CoPdNi3 (R3m) was studied in BEEF-vdW, where its density of electronic states g(E) within roughly 0.2 eV on either side of the Fermi level equals 1.327 states/eV per atom, its spin polarization near the Fermi level equals -73.90 % and its maximum atom-resolved spin moment equals 1.758 μB.
MnFeB2 (Amm2) was studied in r²SCAN+rVV10, where its density of electronic states g(E) within roughly 0.2 eV on either side of the Fermi level equals 0.359 states/eV per atom, its average band velocity magnitude at E<sub>F</sub> equals 4.351 10⁵ m/s, its spin polarization near the Fermi level equals -18.04 % and its maximum atom-resolved spin moment equals 2.536 μB.
Within r²SCAN+SOC, the NbIr<sub>2</sub>Cu (100) surface (I4/mmm, No. 139) (7.9 Å slab) is found to have a density of electronic states g(E) within roughly 0.2 eV on either side of the Fermi level of 0.757 states/eV per atom.
Within r²SCAN+rVV10, the (100) surface of Mn2Hg5 (P4/mbm) (14.6 Å film) is found to have a density of electronic states g(E) within roughly 0.2 eV on either side of the Fermi level of 0.435 states/eV per atom, a spin polarization near the Fermi level of -28.21 % and a maximum atom-resolved spin moment of 4.304 μB.
the W<sub>5</sub>Ag<sub>3</sub> (100) surface (Immm, No. 71) (6.7 Å slab) was studied in PBEsol (remark: doubtful: the cells may differ in a second way, such as a distortion that only some of them made, so their differences needn't come from the stated change), where its density of electronic states g(E) within roughly 0.2 eV on either side of the Fermi level equals 0.765 states/eV per atom.
Within r2SCAN, a (11-20)-oriented film of TiMoC (ca. 8 Å thick) is found to have a density of electronic states g(E) within roughly 0.2 eV on either side of the Fermi level of 0.739 states/eV per atom.
Within PBEsol, the (110) surface of TiTaMoCo (F-43m) (4.3 Å film) (remark: doubtful) is found to have a density of electronic states g(E) within roughly 0.2 eV on either side of the Fermi level of 0.895 states/eV per atom.
Within HISS, the ScPd<sub>4</sub>Au<sub>3</sub> (100) surface (I4/mmm, No. 139) (6.1 Å slab) is found to have a density of electronic states g(E) within roughly 0.2 eV on either side of the Fermi level of 0.283 states/eV per atom.
the TiVMoPt (110) surface (F-43m, No. 216) (8.7 Å slab) was studied in PBEsol, where its density of electronic states g(E) within roughly 0.2 eV on either side of the Fermi level equals 0.933 states/eV per atom.
Within PBEsol, the TaSnSe<sub>2</sub> (11-20) surface (P6<sub>3</sub>/mmc, No. 194) (5.1 Å slab) is found to have a density of electronic states g(E) within roughly 0.2 eV on either side of the Fermi level of 0.534 states/eV per atom.
the CaMg<sub>2</sub>Cu<sub>4</sub> (100) surface (I4/mmm, No. 139) (13.1 Å slab) was studied in HSE06, where its density of electronic states g(E) within roughly 0.2 eV on either side of the Fermi level equals 0.341 states/eV per atom.
MgPdAuZn (F-43m, No. 216) was studied in LDA, where its density of electronic states g(E) within roughly 0.2 eV on either side of the Fermi level equals 0.315 states/eV per atom and its average band velocity magnitude at E<sub>F</sub> equals 11.06 10⁵ m/s.